DFT results

zinc-blende GaAs (space group F-43m), Os on Ga's site, charge 0, spin 1/2, about C3v symmetry by r²SCAN on HSE06 geometries (remark: sensitive to the k-mesh) -> net spin on all the As atoms 0.28 electrons, net spin on all the Ga atoms 0.23 electrons, net spin on all the Os atoms 0.50 electrons
diamond (carbon), As on a lattice site complexed with Mg on a lattice site, charge 0, spin 1/2, about C3v symmetry by DD-PBE0 on HSE06 geometries -> net spin on all the As atoms 0.24 electrons, net spin on all the C atoms 0.71 electrons, net spin on all the Mg atoms 0.04 electrons